Calculated properties

According to DFT (r2SCAN), wurtzite beryllium sulfide has a m_h* (ab plane) of 0.84 m0 and a hole effective mass along [001] of 1.4 m0.